Computed values

formula	system	method	remark	result
bare (110) face of tungsten	MoCl5 adsorbed on a full inhibitor layer of 1,3-diisopropylimidazol-2-ylidene (bound by IiPr → C9H15N2* + ½ H2; 1.3 per nm²), 1.48 nm² cell, gas at 10 Pa	transition-state theory on optB88-vdW//r2SCAN+rVV10	not checked against measurements; the inhibitors move aside, over an unknown barrier; with estimated vibrations	log10 of the equilibrium fractional coverage of the molecular (non-dissociated) precursor state at 400 °C, ignoring its reactions 0.0
a-SiO$_2$ with a surface OH coverage of 4.1 per nm²	MoO2Cl2 adsorbed on a full inhibitor layer of aniline (bound by aniline + OH* → C6H6N* + H2O; 3.4 per nm²), less one molecule per cell,, 1.45 nm² cell, gas at 10 Pa	transition-state theory on HSE06-D3(BJ)//r2SCAN+rVV10	not checked against measurements; one patch of a glass that a learned potential made; the slab has a lower form; with estimated vibrations	log10 of the equilibrium fractional coverage of the molecular (non-dissociated) precursor state at 400 °C, ignoring its reactions -8.2
amorphous HfO2 with 6.7 OH per nm²	ethanethiol adsorbed, 1.19 nm² cell, gas at 10 Pa	transition-state theory on rev-vdW-DF2//r2SCAN+rVV10	not checked against measurements; one patch of a glass that a learned potential made	log10 of the equilibrium fractional coverage of the molecular (non-dissociated) precursor state at 250 °C, ignoring its reactions -5.7
bare TiN(100)	bis(ethylcyclopentadienyl)ruthenium adsorbed on a full inhibitor layer of butylphosphonic acid (bound by BuPO3H2 → PC4H10O3* + ½ H2; 5.6 per nm²), 1.78 nm² cell, gas at 10 Pa	transition-state theory on optB88-vdW//r2SCAN+rVV10	not checked against measurements; its electronic state is in doubt; with estimated vibrations	log10 of the equilibrium fractional coverage of the molecular (non-dissociated) precursor state at 250 °C, ignoring its reactions -9.5
amorphous Si$_3$N$_4$ with 4.3×10¹⁴ cm⁻² NH$_2$ and 4.3×10¹⁴ cm⁻² NH	tricarbonyl(1,3-cyclohexadiene)ruthenium adsorbed on a full inhibitor layer of acetic acid (bound by AcOH + NH2* → C2H3O2* + NH3; 4.3 per nm²), less one molecule per cell,, 1.16 nm² cell, gas at 10 Pa	transition-state theory on r2SCAN+rVV10	not checked against measurements; one patch of a glass that a learned potential made; the slab has a lower form; with estimated vibrations	log10 of the equilibrium fractional coverage of the molecular (non-dissociated) precursor state at 250 °C, ignoring its reactions -7.2
a-Al$_2$O$_3$ with a surface OH coverage of 7.2 per nm²	MoCl5 adsorbed on a full inhibitor layer of trichloro(propyl)silane (bound by Si(nPr)Cl3 + H* → SiC3H7Cl2* + HCl; 2.7 per nm²), less one molecule per cell,, 1.11 nm² cell, gas at 10 Pa	transition-state theory on rev-vdW-DF2//r2SCAN+rVV10	not checked against measurements; one patch of a glass that a learned potential made; the slab has a lower form; with estimated vibrations	log10 of the equilibrium fractional coverage of the molecular (non-dissociated) precursor state at 400 °C, ignoring its reactions -5.7
bare (0001) face of ruthenium	(cyclopentadienyl)trimethoxohafnium adsorbed on a full inhibitor layer of acetic acid (bound by AcOH → C2H3O2* + ½ H2; 7.6 per nm²), less one molecule per cell,, 1.57 nm² cell, gas at 10 Pa	transition-state theory on r2SCAN+rVV10	not checked against measurements; with estimated vibrations	log10 of the equilibrium fractional coverage of the molecular (non-dissociated) precursor state at 250 °C, ignoring its reactions -6.9
bare (110) face of molybdenum	MoCl5 adsorbed on a full inhibitor layer of 1,3-dimethylimidazol-2-ylidene (bound by IMe → C5H7N2* + ½ H2; 2.6 per nm²), 1.54 nm² cell, gas at 10 Pa	transition-state theory on r2SCAN+rVV10	not checked against measurements; with estimated vibrations	log10 of the equilibrium fractional coverage of the molecular (non-dissociated) precursor state at 400 °C, ignoring its reactions 0.0